Calculated properties

Q: What does HSE06 hybrid DFT give for Ca on Ga's site in beta-Ga2O3 in C2/m (on the Ga site with 6 O neighbours at a mean 2.00 Å, net spin 2 μB at charge +1 and 1 μB at charge 0, in a metastable form at charge 0) (remark: such values missed their lab check)?
A: The effective phonon energy (charge +1, along the +1/0 configuration coordinate) is 29 meV, the relaxation energy (charge 0, from the geometry of charge +1) is 1.21 eV, the Huang Rhys factor (charge 0, from the geometry of charge +1) is 29 and the effective phonon energy (charge 0, along the +1/0 configuration coordinate) is 36 meV.

Q: What does r2SCAN meta-GGA give for the Li_Al defect in alpha-Al2O3 (total magnetization (μB): 1 for q = -1, 0 for q = -2) (remark: less sure for a partly filled level; such values missed their lab check)?
A: The effective phonon energy (charge -1, along the -1/-2 configuration coordinate) is 64 meV, the relaxation energy (charge -2, from the geometry of charge -1) is 0.61 eV, the Huang Rhys factor (charge -2, from the geometry of charge -1) is 6.6, the effective phonon energy (charge -2, along the -1/-2 configuration coordinate) is 72 meV and the emission width at 0 K (electron capture at charge -1) is 0.58 eV.

Q: What does HISS give for the Zn_Ti defect in tetragonal SrTiO3 (total magnetization (μB): 1 for q = -1, 0 for q = -2) (remark: one charge is never the lowest (negative U); depends on the cell's size; may include a distortion of the host itself; such values missed their lab check)?
A: The effective phonon energy (charge -1, along the -1/-2 configuration coordinate) is 27 meV, the relaxation energy (charge -2, from the geometry of charge -1) is 1.48 eV, the Huang Rhys factor (charge -2, from the geometry of charge -1) is 45, the effective phonon energy (charge -2, along the -1/-2 configuration coordinate) is 28 meV and the emission width at 0 K (electron capture at charge -1) is 0.56 eV.

Task: estimate the DD-r²SCAN result for Cl on O's site in monoclinic ZrO2 in P21/c (on the O site with 3 Zr neighbours at a mean 2.09 Å, net spin 0 μB at charge +3 and 1 μB at charge +2, in a metastable form at charge +2) (remark: it has rearranged away from the named sites; the same atoms are lower as another defect; one charge is never the lowest (negative U); one vibration describes it poorly; such values missed their lab check).
Answer: effective phonon energy (charge +3, along the +3/+2 configuration coordinate) 41 meV, Huang Rhys factor (charge +2, from the geometry of charge +3) 120, effective phonon energy (charge +2, along the +3/+2 configuration coordinate) 29 meV and emission width at 0 K (electron capture at charge +3) 0.81 eV

Task: estimate the r2SCAN meta-GGA result for the Al_Hf–Al_Hf complex in monoclinic HfO2 in P2_1/c, no. 14 (total magnetic moment 1 μB for q = -1 and 0 μB for q = -2, metastable configuration at q = -2) (remark: one charge is never the lowest (negative U); such values missed their lab check).
Answer: effective phonon energy (charge -1, along the -1/-2 configuration coordinate) 29 meV, relaxation energy (charge -2, from the geometry of charge -1) 1.62 eV, Huang Rhys factor (charge -2, from the geometry of charge -1) 38, effective phonon energy (charge -2, along the -1/-2 configuration coordinate) 39 meV and emission width at 0 K (electron capture at charge -1) 0.55 eV

Task: estimate the r2SCAN meta-GGA result for the Al_Si–H_i complex in alpha-quartz SiO2 (total magnetization (μB): 1 for q = +1, 0 for q = 0) (remark: one charge would lose its carrier to a band; depends on the cell's size; such values missed their lab check).
Answer: effective phonon energy (charge +1, along the +1/0 configuration coordinate) 23 meV, relaxation energy (charge 0, from the geometry of charge +1) 0.50 eV, Huang Rhys factor (charge 0, from the geometry of charge +1) 7.7, effective phonon energy (charge 0, along the +1/0 configuration coordinate) 33 meV and emission width at 0 K (electron capture at charge +1) 0.52 eV

Task: estimate the HSE06 hybrid DFT result for the Al_Si–Sn_Si complex in c-Si (total magnetization (μB): 1 for q = 0, 0 for q = -1) (remark: the pair isn't bound at some charges; such values missed their lab check).
Answer: effective phonon energy (charge 0, along the 0/-1 configuration coordinate) 23 meV, relaxation energy (charge -1, from the geometry of charge 0) 0.15 eV, Huang Rhys factor (charge -1, from the geometry of charge 0) 5.3, effective phonon energy (charge -1, along the 0/-1 configuration coordinate) 28 meV and emission width at 0 K (electron capture at charge 0) 0.15 eV

Q: What does r2SCAN meta-GGA give for the La_Zr defect in ordered Hf0.5Zr0.5O2 in Pc, no. 7 (total magnetization (μB): 3 for q = +2, 2 for q = +1) (remark: the same atoms are lower as another defect; the spin is unsure; one charge would lose its carrier to a band; such values missed their lab check)?
A: The effective phonon energy (charge +2, along the +2/+1 configuration coordinate) is 23 meV, the relaxation energy (charge +1, from the geometry of charge +2) is 0.85 eV, the Huang Rhys factor (charge +1, from the geometry of charge +2) is 22, the effective phonon energy (charge +1, along the +2/+1 configuration coordinate) is 30 meV and the emission width at 0 K (electron capture at charge +2) is 0.39 eV.

Q: What does DD-r²SCAN give for the V_Ti defect in anatase TiO2 in I4_1/amd, no. 141 (total magnetization (μB): 1 for q = -3, 0 for q = -4) (remark: one charge is never the lowest (negative U); such values missed their lab check)?
A: The effective phonon energy (charge -3, along the -3/-4 configuration coordinate) is 42 meV, the relaxation energy (charge -4, from the geometry of charge -3) is 1.66 eV, the Huang Rhys factor (charge -4, from the geometry of charge -3) is 30, the effective phonon energy (charge -4, along the -3/-4 configuration coordinate) is 51 meV and the emission width at 0 K (electron capture at charge -3) is 0.69 eV.